First-principles data

Formula & Space group & System & Method & Formation enthalpy [eV] \\
\hline
tetragonal Zn2AuCaGe & I4mm & Ge_Au^0, 25-atom cell, from the pure elements & GGA-PBEsol & 0.35 \\